TaWC in P4/mmm / DFT-PBE / formation energy -0.4 eV per atom
Tl2PbHgSe4 in I222 / r2SCAN+rVV10 / formation energy -0.3 eV per atom
Pd2PbSn3 in Fmm2 / DFT-PBEsol / formation energy -0.3 eV per atom
full-Heusler Co2VSn / DFT-PBE / formation energy -0.1 eV per atom
CsPS3 in R3 / r2SCAN+rVV10 / formation energy -0.8 eV per atom
(AsCl4)(BrCl2) in P-421m / r2SCAN+D4 / formation energy -0.5 eV per atom
WNi2Ir in I4/mmm / DFT (r2SCAN) / formation energy -0.1 eV per atom
Ba7Co2O10 in I4/mmm / DFT (r2SCAN) / formation energy -2.4 eV per atom
TlMn7O12 in Im-3 / DFT (r2SCAN) / formation energy -1.9 eV per atom
PbCdIn2Te4 in C2 / r2SCAN+rVV10 / formation energy -0.4 eV per atom
Cs4PbSn3 in Cc / DFT (r2SCAN) / formation energy -0.4 eV per atom
HfTe3 in P21/m / r2SCAN+rVV10 / formation energy -0.7 eV per atom
MnTiBr5 in C2221 / r2SCAN+U+rVV10 / formation energy -1.3 eV per atom
AgAlS2 in P3m1 / r2SCAN+rVV10 / formation energy -0.8 eV per atom
MoAl5 in R-3c / DFT-PBE / formation energy -0.2 eV per atom
Li3CaLa2Tl3 in Amm2 / DFT (r2SCAN) / formation energy -0.4 eV per atom